First-principles data

1. CsAgCl2 (P4/nmm): r2SCAN meta-GGA net spin moment 0.00 Bohr magnetons per atom
2. Na4ZrTe4 (Pnma, #62): r2SCAN+rVV10 computed Kane energy at the minimum direct band gap 0.00 eV
3. CaPtRh2O6 (Cmcm, #63): r2SCAN meta-GGA mean atomic volume 13.1 Å3/atom
4. Ra2SrCl6 (P-6, #174): r2SCAN+rVV10 lowest optical phonon frequency -29 cm^-1, maximum phonon frequency ω_max 232 cm^-1